Calculated properties

According to PBE, Li₃AgBe₄P₄ (I4mm, tetragonal) has a unit-cell parameter a of 5.136 Å and a lattice parameter c of 12.30 Å.
According to PBEsol, HfPtSi$_{2}$ (Pmn2$_{1}$) has a unit-cell parameter a of 4.076 Å, a cell parameter along the b axis of 5.704 Å, a lattice parameter c of 5.241 Å, a mass per unit volume of 11.71 g cm⁻³, an average nearest-neighbor distance ⟨d$_{NN}$⟩ of 2.572 Å and a minimum nearest-neighbour distance of 2.516 Å.
According to PBEsol, Mg2BVO6 (R3) has a unit-cell parameter a of 4.809 Å and a lattice parameter c of 14.23 Å.
According to PBEsol, ZrTiNiSi$_{3}$ (Amm2) has a unit-cell parameter a of 3.595 Å, a cell parameter along the b axis of 3.719 Å, a lattice parameter c of 13.26 Å, a mass per unit volume of 5.283 g cm⁻³, an average nearest-neighbor distance ⟨d$_{NN}$⟩ of 2.527 Å and a minimum nearest-neighbour distance of 2.366 Å.
According to PBEsol, InGa (Pm-3m) has a unit-cell parameter a of 3.529 Å, a mass per unit volume of 6.974 g cm⁻³, an average nearest-neighbor distance ⟨d$_{NN}$⟩ of 3.056 Å and a minimum nearest-neighbour distance of 3.056 Å.
At the r2SCAN level, La substituting for Ba in BaRh2 (Fd-3m) (1 in 8) shows a unit-cell parameter a of 7.846 Å, a ⟨d$_{NN}$⟩ (dopant site, 16-fold coordination) of 3.217 Å and a volumetric strain based on volume per atom of -0.696 %.
According to PBEsol, Sc2BiO4Cl (P4/mmm) has a unit-cell parameter a of 3.890 Å and a lattice parameter c of 9.244 Å.
According to PBE+D3(BJ), As replacing S (site 1 of 3) in WMoS$_{3}$Te (P3m1) (1 out of 12) has a unit-cell parameter a of 3.247 Å, a lattice parameter c of 12.35 Å, a ⟨d$_{NN}$⟩ (dopant site, 3-fold coordination) of 2.556 Å and a volumetric strain based on volume per atom of -0.022 %.